Q: What does r2SCAN give for PbFCl-type NdSF?
A: The heat of formation is -3.36 eV atom⁻¹.

Q: What does r2SCAN give for LaNiIn2 [Cmcm]?
A: The heat of formation is -0.52 eV atom⁻¹.

Task: estimate the r2SCAN result for Li3CuSiS4 [Pnma].
Answer: heat of formation -1.10 eV atom⁻¹

Q: What does PBE give for KTl2O2F3 [Cmcm]?
A: The heat of formation is -1.51 eV atom⁻¹.